DFT results

* cubic Laves phase Ir₂Sc, using the UIr₂ cell parameters: DFT-PBEsol mean distance to the nearest neighbour 2.778 Å, mean distance from the Sc site to its 16 nearest neighbours 3.115 Å
* AlCoIrMn in #129, +1.6% [001] uniaxial strain: rVV10 density of states within about 0.2 eV of the Fermi level 0.685 states/eV per atom, spin polarisation near the Fermi level 82.59 %, largest spin moment on one atom 3.048 μB, magnetocrystalline anisotropy (positive for an easy axis) 0.258 meV/atom, magnetocrystalline anisotropy per volume (positive for an easy axis) 3.143 MJ/m³, orbital moment of the most magnetic element 0.064 μB